First-principles data

compound  symmetry  functional  energy of formation [eV/atom]  experiment
ScBeSiH  P3m1  r2SCAN+rVV10  -0.6  -
FeCrO2(OH)2  Pm  r2SCAN+rVV10  -1.7  -
goethite (FeO(OH))  Pnma  r2SCAN meta-GGA  -1.4  formation enthalpy -133.6 kcal/mol (α, goethite)
CrBiTeO6  P312  r2SCAN meta-GGA  -1.6  -
FeTl3Cl5  I422  r2SCAN+U+rVV10  -1.2  -
Ni2CoGa  I4/mmm  DFT (PBE)  -0.2  -
MnAl2O(BO3)2  R-3  r2SCAN+U  -2.9  -
TlF  P6_3/mmc  DFT (PBE)  -1.7  TlF (Pbcm): formation enthalpy -325 kJ/mol (298 K)